Calculated properties

monoclinic Al7BN8 (space group No. 8), Nb_B defect, atomically ordered alloy
functional: r2SCAN
distance from the Nb atom to its nearest neighbour, N (charge +2): 1.94 Å
displacement of the Nb atom from the lattice site (charge +2): 0.16 Å
distance from the Nb atom to its nearest neighbour, N (charge +1): 1.96 Å
displacement of the Nb atom from the lattice site (charge +1): 0.26 Å
distance from the Nb atom to its nearest neighbour, N (charge 0): 2.09 Å
displacement of the Nb atom from the lattice site (charge 0): 0.33 Å

Si2CN4 (space group Aea2), Nb on C's site
functional: DD-RSH-CAM
distance from the Nb atom to its nearest neighbour, N (charge +2): 1.72 Å
displacement of the Nb atom from the lattice site (charge +2): 1.91 Å
distance from the Nb atom to its nearest neighbour, N (charge +1): 1.74 Å
displacement of the Nb atom from the lattice site (charge +1): 1.18 Å
distance from the Nb atom to its nearest neighbour, N (charge -1): 1.82 Å
displacement of the Nb atom from the lattice site (charge -1): 1.21 Å